Simulation summary

tetragonal Cs₂HgF₅ (space group No. 123) / HSE12 (remark: without LO-TO splitting) / highest Γ-point phonon frequency: 452 cm-1
tetragonal W₃Al₄ (space group No. 139) / GGA-PBEsol (remark: without LO-TO splitting) / highest Γ-point phonon frequency: 349 cm-1
stannite-type Cu₂HgSiTe₄, uniaxial [100] strain of -0.8% / GGA-PBEsol (remark: without LO-TO splitting) / highest Γ-point phonon frequency: 349 cm-1
α-Bi₂SeO₅, +1.6% (100) biaxial strain, out-of-plane dimension fixed / PET-OMat-S+D3(BJ) (machine-learned potential) (remark: without LO-TO splitting) / highest Γ-point phonon frequency: 771 cm-1
trigonal YScAu₂Ge₂ (space group No. 156) / MACE-MPA-0 (machine-learned potential) (remark: without LO-TO splitting) / highest Γ-point phonon frequency: 199 cm-1
YFe2Ga2C (space group P4/mmm), -3% biaxial strain in the (001) plane / PET-OMat-S (machine-learned potential) (remark: without LO-TO splitting) / highest Γ-point phonon frequency: 636 cm-1
trigonal MoRuIrO₆ (space group No. 156), -0.5% isotropic strain within the (0001) plane / r²SCAN (remark: without LO-TO splitting) / highest Γ-point phonon frequency: 623 cm-1
tetragonal Ag₂ZnPbS₄ (space group No. 82) / r²SCAN (remark: without LO-TO splitting) / highest Γ-point phonon frequency: 296 cm-1
monoclinic K₂SCl₆ (space group No. 12) / HSE (remark: without LO-TO splitting) / highest Γ-point phonon frequency: 353 cm-1
tetragonal AgCuZnSiSe₄ (space group No. 82), -0.5% isotropic strain within the (100) plane / HSE (remark: without LO-TO splitting) / highest Γ-point phonon frequency: 416 cm-1
orthorhombic Sc₄As₃Se (space group No. 65) / GGA-PBEsol (remark: without LO-TO splitting) / highest Γ-point phonon frequency: 271 cm-1
Ca2Cu2SiGe (space group P-6m2), on the lattice of Ca2Zn2SiGe / GGA-PBEsol (remark: without LO-TO splitting) / highest Γ-point phonon frequency: 258 cm-1
CdCu4S4Se (space group R3m) / GGA-PBEsol (remark: without LO-TO splitting) / highest Γ-point phonon frequency: 321 cm-1
tetragonal AgTl₂AsS₂ (space group No. 119), pressure: 1 GPa / r²SCAN (remark: without LO-TO splitting) / highest Γ-point phonon frequency: 263 cm-1
Ba2La2O5 (space group C2/m) / r²SCAN (remark: without LO-TO splitting) / highest Γ-point phonon frequency: 476 cm-1
rhombohedral Mg₂Zn₃S₄Se (space group No. 160) / HSE (remark: without LO-TO splitting) / highest Γ-point phonon frequency: 398 cm-1